Q: What does DD-r²SCAN give for the O vacancy adjacent to a N substitutional on O (VO–NO) in rock-salt MgO (ground-state configuration in each charge state) (remark: not checked against measurements)?
A: The charge-state +1 relaxation volume, Fermi level pinned to the valence band edge is 7.3 Å3, the charge-state +1 relaxation volume, Fermi level pinned to the conduction band edge is 17.6 Å3, the minimum dE_f/dε over defect orientations for biaxial tensile strain in the (001) plane, q = +1, EF at the VBM is -127 meV/%, the largest (most positive) strain derivative of the formation energy among defect orientations, (001) biaxial tension, charge state +1, Fermi level at the valence band maximum is -90 meV/%, the strain derivative of the defect formation energy for uniaxial stress along [110] (tensile strain positive), charge state +1, EF at the VBM, minimum over defect orientations is -60 meV/% and the maximum strain derivative of the defect formation energy over orientations, uniaxial tension along [110], charge state +1, Fermi level at the VBM is -25 meV/%.

Q: What does HSE06 give for a H interstitial defect (H(i)) in cassiterite (SnO2) (most stable configuration on the diffusion path) (remark: not checked against measurements)?
A: The charge-state +1 relaxation volume, Fermi level pinned to the valence band edge is 2.1 Å3 and the charge-state +1 relaxation volume, Fermi level pinned to the conduction band edge is 10.9 Å3.

Q: What does HSE06 give for interstitial Sb in zinc-blende SiGe (space group F-43m) (an ordered alloy, in the lowest form on its migration path) (remark: a rival form or path lies close; not checked against measurements)?
A: The charge-state -1 relaxation volume, Fermi level pinned to the valence band edge is 25.7 Å3 and the charge-state -1 relaxation volume, Fermi level pinned to the conduction band edge is 28.5 Å3.

Task: estimate the r²SCAN result for a Co substitutional on Ga (CoGa) in wurtzite GaN (space group P63mc) (ground-state configuration in each charge state) (remark: not checked against measurements).
Answer: charge-state +1 relaxation volume, Fermi level pinned to the valence band edge 0.0 Å3, charge-state +1 relaxation volume, Fermi level pinned to the conduction band edge 5.7 Å3, formation energy shift per percent of tensile biaxial (001) strain, q = +1, at EF = EV -29 meV/% and slope of defect formation energy vs. tensile strain, uniaxial stress along [100], charge +1, Fermi level at the valence band edge -10 meV/%